Computed values

Calculations on a random distribution of interstitial carbon in Rh in No. 225 (N_defects/N_sites = 5.8/100) with GGA-PBEsol yield a typical C–C nearest-neighbor distance of 3.57 Å, a typical interatomic distance from carbon to the closest rhodium atom of 1.97 Å and a typical Rh–Rh nearest-neighbor distance of 2.63 Å.
Calculations on randomly placed interstitial C atoms in WSi2 in I4/mmm (5.8 per 100 lattice sites) with GGA-PBEsol (remark: the interstitials may not be on their most stable site) yield a typical C–C nearest-neighbor distance of 3.38 Å, a typical interatomic distance from carbon to the closest tungsten atom of 2.05 Å, a typical interatomic distance from carbon to the closest silicon atom of 1.85 Å, a typical W–W nearest-neighbor distance of 3.16 Å, a typical interatomic distance from tungsten to the closest silicon atom of 2.55 Å and a typical Si–Si nearest-neighbor distance of 2.57 Å.
Calculations on a random distribution of interstitial carbon in AlNi in No. 221 (defect-to-lattice-site ratio 2.8:100, initialized at the site selected by a machine-learned force field) with GGA-PBEsol (remark: the interstitials may not be on their most stable site; many interstitials left their starting site) yield a typical C–C nearest-neighbor distance of 4.70 Å, a typical interatomic distance from carbon to the closest aluminum atom of 2.03 Å, a typical interatomic distance from carbon to the closest nickel atom of 1.81 Å, a typical Al–Al nearest-neighbor distance of 2.82 Å, a typical interatomic distance from aluminum to the closest nickel atom of 2.45 Å and a typical Ni–Ni nearest-neighbor distance of 2.81 Å.
Calculations on a random distribution of interstitial carbon in ScAl₃ in No. 221 (N_defects/N_sites = 2.9/100) with GGA-PBEsol yield a typical C–C nearest-neighbor distance of 5.51 Å, a typical interatomic distance from carbon to the closest scandium atom of 2.17 Å, a typical interatomic distance from carbon to the closest aluminum atom of 2.02 Å, a typical Sc–Sc nearest-neighbor distance of 4.05 Å, a typical interatomic distance from scandium to the closest aluminum atom of 2.86 Å and a typical Al–Al nearest-neighbor distance of 2.86 Å.
With GGA-PBEsol, we obtain for randomly placed C atoms on Si sites in TiSi2 in Fddd (11.9 per 100 lattice sites, or 18% of the Si sites) (remark: the lattice partly rebuilt itself on relaxing) a typical C–C nearest-neighbor distance of 3.11 Å, a typical interatomic distance from carbon to the closest titanium atom of 2.14 Å, a typical interatomic distance from carbon to the closest silicon atom of 1.97 Å, a typical Ti–Ti nearest-neighbor distance of 2.94 Å, a typical interatomic distance from titanium to the closest silicon atom of 2.51 Å and a typical Si–Si nearest-neighbor distance of 2.47 Å.
With GGA-PBEsol, we obtain for randomly distributed substitutional C on N sites in HfN in No. 225 (c = 2.9/100 per lattice site, or 6% relative to N sites only) a typical C–C nearest-neighbor distance of 4.78 Å, a typical interatomic distance from carbon to the closest nitrogen atom of 3.18 Å, a typical interatomic distance from carbon to the closest hafnium atom of 2.23 Å, a typical N–N nearest-neighbor distance of 3.16 Å, a typical interatomic distance from nitrogen to the closest hafnium atom of 2.24 Å and a typical Hf–Hf nearest-neighbor distance of 3.16 Å.
With GGA-PBEsol, we obtain for a random distribution of interstitial carbon in CoSi in No. 198 (N_defects/N_sites = 3.1/100) (remark: the interstitials may not be on their most stable site) a typical C–C nearest-neighbor distance of 2.75 Å, a typical interatomic distance from carbon to the closest cobalt atom of 1.87 Å, a typical interatomic distance from carbon to the closest silicon atom of 1.88 Å, a typical Co–Co nearest-neighbor distance of 2.67 Å, a typical interatomic distance from cobalt to the closest silicon atom of 2.30 Å and a typical Si–Si nearest-neighbor distance of 2.68 Å.
Calculations on randomly placed C vacancies in TiC in Fm-3m (5.8 per 100 lattice sites, or 12% of the C sites) with GGA-PBEsol yield a typical C–C nearest-neighbor distance of 3.02 Å, a typical interatomic distance from carbon to the closest titanium atom of 2.07 Å and a typical Ti–Ti nearest-neighbor distance of 2.96 Å.
Calculations on randomly placed interstitial C atoms in Ir in Fm-3m (5.8 per 100 lattice sites) with GGA-PBEsol yield a typical C–C nearest-neighbor distance of 3.59 Å, a typical interatomic distance from carbon to the closest iridium atom of 2.02 Å and a typical Ir–Ir nearest-neighbor distance of 2.66 Å.
With GGA-PBEsol, we obtain for randomly placed C vacancies in TaC in Fm-3m (2.9 per 100 lattice sites, or 6% of the C sites) a typical C–C nearest-neighbor distance of 3.12 Å, a typical interatomic distance from carbon to the closest tantalum atom of 2.20 Å and a typical Ta–Ta nearest-neighbor distance of 3.09 Å.